A (110)-oriented surface of InAl5 [P4/mmm, No. 123] (8.3-Å-thick slab) was studied in GAM, where its work function Φ equals 4.13 eV.
The (100) surface of CaPbO3 [Pnma] (5.9 Å film) was studied in MS-B86bl, where its valence band maximum below the vacuum level equals 5.59 eV.
A neutral vacant rhodium site in Nb6MnRh [Pm-3, No. 200] (supercell size: 32 atoms, reference: pure elements) was studied in DFT-LDA (remark: doubtful: it includes the strain energy of another functional's geometry), where its ΔEf equals 4.84 eV.
A (100)-oriented surface of RhAl8 [I4/mmm, No. 139] (8.4-Å-thick slab) was studied in r2SCAN+SOC, where its E_surf equals 1.07 J/m2.
Within PET-OMAD-S (machine-learned potential), a (11-20)-oriented surface of CuS2 [R-3m, No. 166] (12.7-Å-thick slab) is found to have an E_surf of 0.48 J/m2.
Sb substituting for As (site 2 of 2) in Y8GeAs4S3 [R-3m] (1 in 8) was studied in r2SCAN+SOC, where its electronic density of states near the Fermi level (within about 0.4 eV) equals 0.228 states/eV per atom.
Sc2In4Te3S5 [Pm, No. 6] was studied in r2SCAN+D3(BJ), where its calculated Eg equals 0.00 eV.
Y2ScZr3N6 [C2/m, No. 12] was studied in r2SCAN meta-GGA, where its length of lattice vector a equals 5.701 Å, its b-axis lattice constant equals 9.876 Å, its c lattice constant equals 5.737 Å, its mass density equals 6.325 g/cm^3, its average nearest-neighbor distance equals 2.294 Å and its lattice angle β of the conventional cell equals 109.3 deg.
Within r2SCAN+rVV10, body-centered tetragonal Pa is found to have an electronic density of states near the Fermi level (within about 0.4 eV) of 2.028 states/eV per atom.
A (110) surface slab of Au3In3Sn2 (~10 Å thick ({110} of the parent tetragonal lattice)) was studied in r2SCAN meta-GGA, where its electronic density of states near the Fermi level (within about 0.2 eV) equals 0.358 states/eV per atom.
Pu4SO3F4 [I-42m] was studied in r2SCAN meta-GGA, where its max. atomic spin moment ms equals 4.999 Bohr magnetons.
Within vdW-DF-cx, a (111)-oriented surface of cubic ZrPt3 (4.6-Å-thick slab) is found to have an electronic density of states near the Fermi level (within about 0.2 eV) of 0.951 states/eV per atom.
Within DFT (PBEsol), a neutral H vacancy (12-fold site) in Eu2H3Cl [P-3m1] (24-atom cell) is found to have a total spin moment per cell of 56.9 Bohr magnetons and a max. atomic spin moment ms of 6.668 Bohr magnetons.
ordered Hf2.5Zr0.5O [C2, No. 5] was studied in MACE-MPA-0 (machine-learned potential), where its cell volume per atom equals 17.3 Å^3/atom.
Within rMS-RPBEl, mercury substituting for indium in InBiTe2 [R3m, No. 160] (on 1 of 7 sublattice sites) (remark: doubtful: it includes the strain energy of another functional's geometry) is found to have an energy of substitution of 0.37 eV.
Bismuth substituting for zirconium (site 1 of 2) in Zr2Ti3NbN6 [P3m1, No. 156] (on 1 of 8 sublattice sites) was studied in DFT-LDA (remark: doubtful: it includes the strain energy of another functional's geometry), where its energy of substitution equals 8.26 eV.